Computed values

[SevenNet-0 (machine-learned potential)] Al1 Ga1 O1 S3 Zn1 (P1): transverse speed of sound in a polycrystal = 2.777 km/s, elastic Debye temperature = 342.7 K